According to DFT-r2SCAN, ZnSnF4 in P1, triclinic has an average Zn vibrational frequency ωav of 185 1/cm, an average Sn vibrational frequency ωav of 115 1/cm and an average F vibrational frequency ωav of 261 1/cm.